Computed values

formula & system & theory & Wiberg bond order from In to the ligand's ring N & Wiberg bond order from In to hydroxide & lowest Wiberg bond order from In to water & highest Wiberg bond order from In to water \\
\hline
In(C$_2$H$_4$N$_4$)(OH)(H$_2$O)$_4$²⁺ (aq) & octahedral, singlet, ligand bound by 1 ring N, protonated at ring N; ligand, in any protonation state: 3-amino-1,2,4-triazole & ωB97M-V/SMD//B3LYP-D4 with no outer waters & 0.41 & 0.57 & 0.28 & 0.29 \\